r²SCAN+U shifted to the HSE06 gap predicts that Ba2YMn2F11 in #145 has a static index of refraction (electronic only) of 1.53, an electronic contribution to the dielectric constant of 2.35, a refractive index at 589 nm of 1.54, a Δn (long-wavelength limit) of 0.000, an optical anisotropy Δn (589 nm) of 0.000 and an Abbe coefficient of 80.
r²SCAN+rVV10 shifted to the HSE06 gap predicts that CaAgCl3 in #12 has a static index of refraction (electronic only) of 1.77, an electronic contribution to the dielectric constant of 3.13, a refractive index at 589 nm of 1.80, a Δn (long-wavelength limit) of 0.028, an optical anisotropy Δn (589 nm) of 0.029 and an Abbe coefficient of 37.